Calculations on a (1 1 0) slab of MgAuIn (space group F-43m, no. 216) (4.5-Å-thick slab) with MACE-MPA-0 (machine-learned potential) yield a surface energy σ of 0.60 J/m^2.
With HSE06 hybrid DFT, we obtain for SnPtTeS3 (space group P1) a computed energy gap of 0.93 eV.
With r2SCAN meta-GGA, we obtain for a (10-10) slab of NaLiNb2Se4 (space group P-3m1, no. 164) (6.1-Å-thick slab) an average nearest-neighbor distance of 2.613 Å, a distance between the top and bottom atomic planes of the slab of 5.309 Å and a smallest interatomic separation of 2.544 Å.
With N12, we obtain for a neutral Se monovacancy (V_{Se}) (site 3 of 5) in Cd8Se5Te3 (space group P3m1, no. 156) (48-site supercell, all Δμ = 0 relative to the elemental phases) (remark: doubtful: it includes the strain energy of another functional's geometry) a defect formation energy of 2.82 eV.